First-principles data

SrGeF, (11-20)-oriented film, about 8 Å thick (on the ordered crystal's own axes), with Sn for the outermost Ge by PBEsol -> ionisation energy 3.6 eV
monoclinic LiScSi2O6 (001) (C2/c, monoclinic), 5.0 Å film by HSE06 -> ionisation energy 7.2 eV